Crystal; Case; Functional; Remark; Result
gallium zinc oxide (amorphous, 1 Ga per 1 Zn); Ga atom (bonded to 5 O at 1.91 to 2.01 Å), melt-quench model no. 2, without defects; DFT (r2SCAN); "such values missed their lab check; a learned potential made the glass"; "quadrupole coupling C_Q of ⁷¹Ga -20.5 MHz; field-gradient asymmetry η 0.23"
amorphous InGaZnO4; "Ga atom (neighbours O at 1.82, 1.84 and 1.87 Å; H at 1.59 Å; nearest metal In at 2.87 Å; 1.59 Å from the defect) at an O vacancy holding one H (charge -1; as H on metal; the missing O was bonded to 1 In, 2 Ga and 1 Zn; nearest metals Ga at 1.8 Å, Ga at 2.1 Å, In at 2.3 Å, Zn at 2.4 Å and In at 3.7 Å)"; HSE06 on r2SCAN geometries; "such values missed their lab check; a learned potential made the glass; metals trap two of the electrons, and in HSE06 such forms are almost never as stable as charge +1"; "quadrupole coupling C_Q of ⁷¹Ga 17.0 MHz; field-gradient asymmetry η 0.63"
a-In–Ga–Zn–O with cation ratio In:Ga:Zn = 4:2:3; "Ga atom (bonded to 4 O; 3.83 Å from the defect) at interstitial H (charge +1; as a hydroxyl; nearest metals Zn at 2.5 Å, Zn at 2.5 Å, In at 2.5 Å, Ga at 2.8 Å and Ga at 2.8 Å)"; HSE06 on r2SCAN geometries; "such values missed their lab check; a learned potential made the glass"; quadrupole coupling C_Q of ⁷¹Ga 20.0 MHz
amorphous In-Ga-Zn oxide (In:Ga:Zn = 3:2:1); Ga atom (bonded to 6 O at 1.94 to 2.06 Å), defect-free, quenched sample 2; r2SCAN with semicore states; "such values missed their lab check; a learned potential made the glass"; quadrupole coupling C_Q of ⁷¹Ga 7.5 MHz
a-In–Ga–Zn–O with cation ratio In:Ga:Zn = 1:3:2; Ga atom (bonded to 5 O at 1.84 to 2.08 Å) (the lower in coupling of 2 such), melt-quench model no. 3, without defects; DFT (r2SCAN); "such values missed their lab check; a learned potential made the glass; the sign means little, as η is near 1"; "quadrupole coupling C_Q of ⁷¹Ga -11.6 MHz; field-gradient asymmetry η 0.93"
a-In–Ga–Zn–O with cation ratio In:Ga:Zn = 3:1:1; "Ga atom (bonded to 4 O; 3.21 Å from the defect) at an O vacancy (charge 0; the missing O was bonded to 2 In and 1 Zn; nearest metals In at 1.3 Å, In at 2.2 Å, Zn at 2.8 Å, Ga at 3.2 Å and In at 3.5 Å)"; DFT (r2SCAN); "such values missed their lab check; a learned potential made the glass; includes a lasting rearrangement of the glass"; "quadrupole coupling C_Q of ⁷¹Ga -15.3 MHz; field-gradient asymmetry η 0.70"
amorphous Ga2O3; "Ga atom (bonded to 5 O; 3.30 Å from the defect) at interstitial H (charge -1; as a hydroxyl; nearest metals Ga at 2.5 Å, Ga at 2.5 Å, Ga at 2.8 Å, Ga at 3.0 Å and Ga at 3.0 Å)"; DFT (r2SCAN); "such values missed their lab check; a learned potential made the glass; metals trap two of the electrons, and in HSE06 such forms are almost never as stable as charge +1; includes a lasting rearrangement of the glass"; "quadrupole coupling C_Q of ⁷¹Ga -6.9 MHz; field-gradient asymmetry η 0.59"
a-In–Ga–Zn–O with cation ratio In:Ga:Zn = 1:2:1; "Ga atom (bonded to 4 O; 3.52 Å from the defect) at an O vacancy (charge 0; the missing O was bonded to 2 Ga and 1 Zn; nearest metals Ga at 1.5 Å, Ga at 1.6 Å, Zn at 2.1 Å, Zn at 3.4 Å and Ga at 3.5 Å)"; LAK on r2SCAN geometries; "such values missed their lab check; a learned potential made the glass"; quadrupole coupling C_Q of ⁷¹Ga 20.3 MHz